crystal & space group & theory & remark & result \\
\hline
Ru3FeSc4 & Im-3m & MS0 & doubtful & E_mix (ref. ScFe and ScRu, both Pm-3m) 4.972 meV atom⁻¹ \\
MoNbTaP3 & R3 & HSE06 hybrid DFT & - & density of states within about 0.2 eV of the Fermi energy 0.334 states/eV per atom \\
NiFe5 & P4/mmm & HSE06 hybrid DFT & not the ground state & calculated bandgap energy 0.00 eV \\
La2Rh4ZnGe3 & P-4m2 & MACE-MPA-0 (machine-learned potential) & - & single-crystal elastic constant C44 36.24 GPa; Hill-averaged Poisson ratio 0.370; longitudinal wave speed c_L in a polycrystal 4.193 km s⁻¹; transverse wave speed c_T in a polycrystalline solid 1.905 km s⁻¹; Debye temperature (elastic) 239.9 K \\
CoLu6O12 & R-3 & r2SCAN meta-GGA & - & ΔE_f -3.16 eV/atom \\
TaTlF6 & R-3m & DFT (PBEsol) & - & softest optical mode frequency at q = 0 (negative if unstable) -28.80 cm-1 \\
Hf3SeS4Te & P1 & HSE06+D3 & - & calculated bandgap energy 1.28 eV \\
AuRu2Hf3 & P4/mmm & SG4 & - & ΔE_f -0.66 eV/atom \\
InGaK2O4 & P2/m & MACE-MPA-0+D3(BJ) (machine-learned potential) & - & VRH shear modulus G 53.12 GPa; polycrystalline Young's modulus (Hill) 135.8 GPa; Hill-averaged Poisson ratio 0.279; longitudinal wave speed c_L in a polycrystal 5.871 km s⁻¹; transverse wave speed c_T in a polycrystalline solid 3.251 km s⁻¹; Debye temperature (elastic) 452.9 K \\
TiAuZnSi & Pmmm & SG4 & without LO-TO splitting & top zone-centre optical mode 332 cm-1 \\
Y2Cu2Sn2Se5S & P1 & r2SCAN meta-GGA & doubtful: this method may have relaxed the cell to another structure than the given one & m_h* (harmonic average over directions) 1.034 m_0 \\
CdNaCsS2 & I-4m2 & PET-OMAD-S (machine-learned potential) & - & single-crystal elastic constant C44 7.65 GPa; Hill-averaged Poisson ratio 0.258; longitudinal wave speed c_L in a polycrystal 3.127 km s⁻¹; transverse wave speed c_T in a polycrystalline solid 1.786 km s⁻¹; Debye temperature (elastic) 197.0 K \\